HSE06 predicts that TlEu(SO4)2 (#13) has a calculated band gap of 2.69 eV.